Computed values

crystal, case, functional, remark, result
Pt(MeCp)Me3 adsorbed on bare hexagonal La2O3(0001), "coverage 0.83 per nm², intact", r2SCAN+rVV10, -, net Bader charge on the adsorbate 0.00 e; vacuum level shift on adsorption -0.19 eV
SiH2Cl2 adsorbed on Ru/Si-terminated CsCl-type RuSi(110) precovered with 12.3 F per nm², 0.97 nm² cell, rev-vdW-DF2, the surface itself rearranges; the layer rearranges into a lower form than its reference; an adsorbed state may be short-lived; it may split as it lands; the layer has a lower arrangement that the search missed; may include a further rebuilding of the surface, net Bader charge on the adsorbate 0.17 e; work function change on adsorption -0.29 eV; highest harmonic wavenumber of the adsorbate 1750 cm-1
Ru(CH3)Cl(CO)3 adsorbed on the Al/Ru-terminated RuAl(110) surface, -, rev-vdW-DF2, -, net Bader charge on the adsorbate -2.35 e; work function change on adsorption (one adsorbate per 1.01 nm²) 0.47 eV; highest harmonic wavenumber of the adsorbate 3069 cm-1
"ZnEt2 adsorbed on fluorinated monoclinic ZrO2(001), with 7.5 bridging F per nm²", "adsorbed as the whole molecule, 0.93 per square nanometre", r2SCAN+rVV10, -, net Bader charge on the adsorbate 0.11 e; vacuum level shift on adsorption -0.32 eV
adsorbed Si3H8 on Si-terminated Mo3Si(110) carrying 14.8 pre-adsorbed F per nm², A = 1.35 nm², rev-vdW-DF2, the surface itself rearranges; the layer rearranges into a lower form than its reference; it may split as it lands; may include a further rebuilding of the surface, net Bader charge on the adsorbate 0.05 e; work function change on adsorption -0.06 eV; highest harmonic wavenumber of the adsorbate 2165 cm-1
O3 on GaN(10-10) where each outermost Ga holds one NH2 and each outermost N holds one H, "adsorbed as the whole molecule, 1.01 per square nanometre", r2SCAN+rVV10, "at best metastable, as a reacted form is lower in r2SCAN+rVV10", net Bader charge on the adsorbate -0.36 e; vacuum level shift on adsorption 0.26 eV
SiHI2 on silicon-terminated tetragonal MoSi2(112) with a pre-existing N(CH3)2 coverage of 4.0 per nm², A = 1.24 nm², rev-vdW-DF2, the surface itself rearranges, net Bader charge on the adsorbate -0.27 e; work function change on adsorption 0.59 eV; highest harmonic wavenumber of the adsorbate 2151 cm-1
Si3H8 adsorbed on Si-terminated CoSi2(111) with 3.4 EtCp groups per nm² adsorbed beforehand, A = 1.49 nm², rev-vdW-DF2, the layer has a lower arrangement that the search missed, net Bader charge on the adsorbate 0.01 e; work function change on adsorption 0.08 eV; highest harmonic wavenumber of the adsorbate 2162 cm-1
Ir(C2H4)2(acac) adsorbed on Ir(211) precovered with 2.2 B per nm², "1.82 nm² cell, acac: acetylacetonate", rev-vdW-DF2, it may split as it lands, net Bader charge on the adsorbate -0.04 e; work function change on adsorption -1.15 eV; highest harmonic wavenumber of the adsorbate 3102 cm-1
Al(C2H5)Cp adsorbed on Al/Cu-terminated θ-CuAl2(101), -, rev-vdW-DF2, -, net Bader charge on the adsorbate 0.29 e; work function change on adsorption (one adsorbate per 1.41 nm²) -0.57 eV; highest harmonic wavenumber of the adsorbate 3132 cm-1
WCl5 adsorbed on bare β-Si3N4(0001), "coverage 0.67 per nm², intact", r2SCAN+rVV10, "partly dissociated, with a bond stretched by over 18%; the surface is metastable, as it has a lower form", net Bader charge on the adsorbate -0.59 e; vacuum level shift on adsorption -0.38 eV; magnitude of the adsorbate's Hirshfeld spin moment 1.05 μB
atomic H adsorbed on Ru(10-15) precovered with 1.8 dmbd per nm², "1.69 nm² cell, dmbd: 2,3-dimethylbutadiene", rev-vdW-DF2, -, net Bader charge on the adsorbate -0.29 e; work function change on adsorption 0.01 eV; highest harmonic wavenumber of the adsorbate 1130 cm-1